Calculated properties

lithium scandate (LiScO2) (P4/nmm, tetragonal) / r2SCAN / calculated electronic band gap 2.21 eV
calcium yttrium oxide (CaY2O) (R-3m, rhombohedral) / PBEsol / heat of formation -1.37 eV per atom
barium platinum arsenide (BaPt2As2) (P4/nmm, tetragonal) / r2SCAN / net spin moment 0.00 μB/atom
quadruple perovskite CaCu3Mn4O12 (Im-3) / r2SCAN / heat of formation -1.81 eV per atom